WGe₂ in I4/mmm, No. 139 (under biaxial strain of +2% in the (001) plane, other dimensions fixed) was studied in SevenNet-l3i5 (machine-learned potential), where its strain-induced change in total energy equals 13.57 meV atom⁻¹ and its avg. in-plane stress (+ = tension) equals 6.705 GPa.

Within r²SCAN+SOC, Lu₂OSeF₂ in R3̄m, No. 166 (+2% biaxial strain parallel to (112̄0)) is found to have a strain-induced change in total energy of 6.875 meV atom⁻¹ and an avg. in-plane stress (+ = tension) of 3.542 GPa.

chalcopyrite CdGeAs₂ (uniaxial [110] strain of -1.5%) was studied in MACE-MPA-0+D3(BJ) (machine-learned potential), where its strain-induced change in total energy equals 1.005 meV atom⁻¹ and its uniaxial stress (+ tensile, − compressive) equals -0.859 GPa.

BeTe in P4₂/mnm, No. 136 (uniaxial [110] strain of -1%) was studied in r2SCAN meta-GGA, where its strain-induced change in total energy equals 0.429 meV atom⁻¹ and its uniaxial stress (+ tensile, − compressive) equals -0.575 GPa.

Within SevenNet-l3i5 (machine-learned potential), C40 VSi2 in P6222 (+1.5% shear strain between [11-20] and [1-100]) is found to have a strain-induced change in total energy of 0.687 meV atom⁻¹ and a shear stress of 1.149 GPa.

Within r²SCAN+D3(BJ), 3R-MoSSe (under biaxial strain of +1.5% in the (0001) plane, other dimensions fixed) is found to have a strain-induced change in total energy of 6.438 meV atom⁻¹ and an avg. in-plane stress (+ = tension) of 3.720 GPa.

Within MACE-MPA-0+D3(BJ) (machine-learned potential), 3R-WS₂ in R3m, No. 160 (sheared by +6.75% between the [112̄0] and [0001] axes) is found to have a strain-induced change in total energy of 3.468 meV atom⁻¹ and a shear stress of 1.030 GPa.

Within SCAN, MgY₃N in Pm3̄m, No. 221 (-3% biaxial strain parallel to (001)) is found to have a strain-induced change in total energy of 22.26 meV atom⁻¹ and an avg. in-plane stress (+ = tension) of -5.412 GPa.